Simulation summary

At the r²SCAN level, Cs6Au5H in C2/m shows a principal EFG component V_zz at the H site of 0.00 ×10²¹ V/m².
According to r2SCAN+rVV10, Ag2PuBr6 in P21/c has a principal EFG component V_zz at the Ag site of 5.83 ×10²¹ V/m² and an EFG asymmetry (Ag) of 0.22.